β-AgI (P63mc), Te substituting for I, 1 in 18; LDA (remark: doubtful: it includes the strain energy of another functional's geometry); substitution energy 1.47 eV
SiGe (P1), Mg-for-Si substitution (site 3 of 6), 1 in 12; rSCAN (remark: doubtful: it includes the strain energy of another functional's geometry); substitution energy 1.81 eV